First-principles data

r2SCAN-L predicts that AlV₃ (No. 123) (-2.4% biaxial strain in the (100) plane) has a density of states N(E) averaged over approximately EF ± 0.2 eV of 0.846 states/eV per atom, an average band velocity magnitude at EF of 2.460 10⁵ m/s, a strain energy Es of 13.05 meV/atom and a mean biaxial stress (tension positive) of -5.947 GPa. HSEsol predicts that AuScY (No. 107) has a density of states N(E) averaged over approximately EF ± 0.2 eV of 0.617 states/eV per atom and an average band velocity magnitude at EF of 3.970 10⁵ m/s. HSE06 hybrid DFT predicts that GaNbY (No. 129) (on the lattice of YNbSi) has a theoretical E_gap of 0.0 eV. GGA-PBEsol predicts that GaLa₄PS₂ (No. 10) has a density of states N(E) averaged over approximately EF ± 0.2 eV of 0.450 states/eV per atom, a modulus of rigidity (Hill average) of 36.80 GPa, an isotropic Young's modulus in the Voigt–Reuss–Hill (VRH) scheme of 94.55 GPa, a Poisson's ratio (Voigt–Reuss–Hill average) of 0.284, a longitudinal wave velocity of the polycrystalline aggregate of 4.640 km s⁻¹ and a polycrystalline shear wave velocity of 2.546 km s⁻¹. r2SCAN meta-GGA gives CdBa₂TeO₆ (No. 148) an average electron effective mass of 0.28 m_e. HISS gives cuprostibite (Cu₂Sb) a theoretical E_gap of 0.0 eV. When it is measured, the band gap is 0 eV (a metal, no gap). DSH predicts that half-Heusler PtTiGe has a theoretical E_gap of 1.4 eV. GGA-PBEsol predicts that AlGa₃AsSbP₂ (No. 25) has a modulus of rigidity (Hill average) of 42.36 GPa, an isotropic Young's modulus in the Voigt–Reuss–Hill (VRH) scheme of 106.1 GPa, a maximum phonon frequency at Γ (simulation cell) of 397.8 cm-1, an alloy formation enthalpy from the Pmm2 parent compounds Ga₃AlAsSb₃ and Ga₃AlAsP₃ of 26.74 meV/atom, a Poisson's ratio (Voigt–Reuss–Hill average) of 0.253 and a HV (empirical estimate) of 6.396 GPa. AM05 gives Al₂Co₃Cd (No. 123) a density of states N(E) averaged over approximately EF ± 0.2 eV of 0.544 states/eV per atom. AM05 gives CoZn₂MnSe₄ (No. 111) a density of states N(E) averaged over approximately EF ± 0.2 eV of 0.755 states/eV per atom, a spin polarization near EF of -11.03 % and a largest atomic spin magnetic moment of 3.977 μ_B. r2SCAN+D3(BJ) predicts that La4TeSe3At4 (Cm) has a lattice parameter along the a axis of 22.79 Å, a b lattice parameter of 4.937 Å, a c of 8.625 Å, a calculated density of 6.070 g/cm³, a nearest-neighbor distance averaged over all atoms of 3.134 Å and a conventional unit-cell parameter β of 97.17 degrees. r2SCAN meta-GGA predicts that Al₂O₃ (No. 160) has a frequency of the lowest Γ-point optical mode (negative values denote imaginary frequencies) of 234.9 cm-1, an isotropic average of the lattice thermal conductivity tensor at 300 K of 19.70 W/m·K, a lattice thermal conductivity perpendicular to the c axis at 300 K of 19.64 W/m·K, a c-axis lattice thermal conductivity at 300 K of 19.82 W/m·K and a directionally averaged lattice thermal conductivity at 300 K without isotope scattering of 19.72 W/m·K. In experiments on Al2O3 (corundum, R-3c), the thermal conductivity is 0.3 W/(cm K), or 30 W/(m K) (in the basal plane, 298 K). In experiments on Al2O3 (phase not stated), the thermal conductivity is 40 W/(m K) (single crystal, 300 K). In experiments on Al2O3 (sapphire, R-3c), the thermal conductivity is 0.4 W/(cm K) (single crystal, along c, 300 K).